Simulation summary

zinc-blende Sn0.5Ge0.5, point defect In_Sn, 25% In
functional: rSCAN
near-Fermi-level density of states (DOS, window half-width ≈ 0.4 eV): 0.303 states/eV per atom

(001)-oriented orthorhombic-I HfO2 surface [Pbca, orthorhombic], 5.0 Å film
functional: GGA-PBEsol
valence band maximum below the vacuum level: 7.37 eV

(10-11)-oriented Fe3Ni2 surface [R-3m, rhombohedral], 9.9 Å film
functional: EAM (force field)
E_surf: 1.95 J m⁻²

Cd5S7Zn2 [R3m, rhombohedral]
functional: MACE-MPA-0 (machine-learned potential)
B_0: 54 GPa